Task: estimate the PBEsol on HSE06 geometries result for the carbon-vacancy pair (C_B–Vac_B) in BN (F-43m) (charge +1, spin 3/2, about Cs symmetry, nucleus: B with 4 N at 1.53 to 1.58 Å, 1.53 Å from the atom with the most spin).
Answer: isotropic ¹¹B hyperfine coupling a -4.79 MHz, axial ¹¹B hyperfine coupling b (A∥ = a + 2b) 0.95 MHz, quadrupole coupling eQVzz/h of ¹¹B 0.33 MHz and net spin on the atom (in its Voronoi cell) 0.002 electrons